Calculated properties

Formula, Space group, System, Method, Remark, "Transverse orbital magnetoresistance Δρ/ρ (averaged over three axes, with field times mean free path at 100 T nm) [%]", "Transverse orbital magnetoresistance Δρ/ρ (averaged over three axes, with field times mean free path at 1000 T nm) [%]", "Longitudinal orbital magnetoresistance Δρ/ρ (averaged over three axes, with field times mean free path at 100 T nm) [%]", "Longitudinal orbital magnetoresistance Δρ/ρ (averaged over three axes, with field times mean free path at 1000 T nm) [%]"
Mg2Ni3P, "R-3m, rhombohedral", relaxed using the r2SCAN functional, HSE06 + Boltzmann transport with a constant mean free path, not checked against measurements, 1.2, 38, 0.79, 23
SrAg5, P6/mmm, r2SCAN structure, r2SCAN with spin–orbit coupling + Boltzmann transport with a constant mean free path, not checked against measurements, 3.7, 65, 1.9, 26
Li5Na2Sn4, "R-3m, rhombohedral", relaxed using the r2SCAN functional, r2SCAN with spin–orbit coupling + Boltzmann transport with a constant mean free path, not checked against measurements, 2.7, 120, 0.88, 32
Ge3Ir2Lu3, "Cmcm, orthorhombic", "r2SCAN-relaxed structure, a < b < c", r2SCAN with spin–orbit coupling + Boltzmann transport with a constant mean free path, not checked against measurements, 1.3, 45, 0.41, 8.0
PtSc2, "Pnma, orthorhombic", "DFT-r2SCAN optimised structure, b_0 < a_0 < c_0", LAK + Boltzmann transport with a constant mean free path, not checked against measurements, 3.1, 70, 1.3, 20
B2 PtSc, -, relaxed using the r2SCAN functional, HSE06 + Boltzmann transport with a constant mean free path, not checked against measurements; the lattice has imaginary phonons at 295 K in one or more functionals, 0.78, 17, 0.33, 7.4
RhSiY, "Pnma, orthorhombic", "DFT-r2SCAN optimised structure, b_0 < a_0 < c_0", r2SCAN + Boltzmann transport with a constant mean free path, not checked against measurements, 0.50, 20, 0.24, 9.6
Ge4Y3, "Cmcm, orthorhombic", "r2SCAN-relaxed structure, a < b < c", HSE06 + Boltzmann transport with a constant mean free path, not checked against measurements, 1.6, 39, 0.67, 8.7
Al2Zr3, "P4_2/mnm, tetragonal", relaxed using the r2SCAN functional, LAK + Boltzmann transport with a constant mean free path, not checked against measurements, 4.0, 67, 1.9, 24
Ge2Sr, "P-3m1, trigonal", relaxed using the r2SCAN functional, LAK + Boltzmann transport with a constant mean free path, not checked against measurements, 3.4, 160, 1.5, 38
CdMo6S8, R-3, r2SCAN structure, PBEsol + Boltzmann transport with a constant mean free path, not checked against measurements, 1.5, 36, 1.0, 23
La10O3Si8, "P6/mmm, hexagonal", relaxed using the r2SCAN functional, LAK + Boltzmann transport with a constant mean free path, not checked against measurements, 5.3, 100, 3.0, 33